Pd₆AuSn (#187) was studied in HSE06, where its volume equals 16 Å³ per atom.

The neutral Sn self-interstitial in Sn₂GeS₃Se₃ (#156) (36-atom supercell, referenced to the pure elements) was studied in MS-PBEl (remark: doubtful: it includes the strain energy of another functional's geometry), where its formation energy equals 0.3 eV.

The (110) surface of Ir₃PtGa₄ (#123) (10.3 Å thick film) was studied in r2SCAN, where its work function equals 5.0 eV.

Within LDA, the (112̄0) surface of PtPdSi₄ (#166) (6.1 Å thick film) is found to have a work function of 5.1 eV.